We ran transition-state theory on rev-vdW-DF2//r²SCAN+rVV10 on the etch step *RuO3 + *O → RuO4(g) (the Ru is an adatom, and takes O from the terrace) on (0001) surface of ruthenium carrying 1.0 O per nm² on the terrace (simulation cell with a 1.01 nm² cross-section parallel to the surface) (remark: not checked against measurements; a higher saddle may lie on the way; the products lie above the transition state; the saddle may be that of another motion) and found that its log10 of the barrier-crossing rate constant in s⁻¹ at 25 °C is -0.2, its log10 of the barrier-crossing rate constant in s⁻¹ at 250 °C is 5.5 and its log10 of the barrier-crossing rate constant in s⁻¹ at 600 °C is 8.6.